DFT results

With LC-ωPBE-D3(BJ)/SMD//B3LYP-D4 with no outer waters and a literature proton hydration energy, we obtain for the formation of [TiCl(OH)4]⁻ from aqueous [TiCl(OH)3(H2O)2] with release of H2O and H⁺ (remark: the same calculation in ωB97M-V/SMD missed its lab check; the method's mean absolute error on like measurements is 4.1 log units) a pKa at 25 °C of 3.8.
With HSE, we obtain for interstitial Ga in wurtzite GaN in P63mc (in its lowest form at each charge) (remark: not checked against measurements) a transition level above the valence band top at a hydrostatic volume change of -1.5% (+2/+1) of 2.055 eV, a transition level above the valence band top at a hydrostatic volume change of +1.5% (+2/+1) of 1.992 eV, a transition level above the valence band top at +2% biaxial strain in the (001) plane (+2/+1) of 2.132 eV, a transition level above the valence band top at -1% strain under uniaxial stress along [100] in the most favourable orientation (+2/+1) of 1.913 eV and a transition level above the valence band top at +1% strain under uniaxial stress along [100] in the most favourable orientation (+2/+1) of 1.984 eV.
With HSE06 + Boltzmann transport with a constant relaxation time, we obtain for HfSn in P213 (r2SCAN-optimized geometry) (remark: the same calculation in r2SCAN missed its lab check on Hall coefficients for a constant mean free path; the lattice has imaginary phonons at 295 K in one or more functionals) an ordinary weak-field Hall coefficient at 295 K (negative if electron-like) of 0.904 ×10⁻¹⁰ m³/C.
Calculations on the V_C-B_C associate in cubic diamond (carbon) (charge state -1, S = 1, approximately C_3v symmetry) with DD-PBE0 on HSE06 geometries yield a net spin on all the B atoms of -0.07 electrons and a net spin on all the C atoms of 2.06 electrons.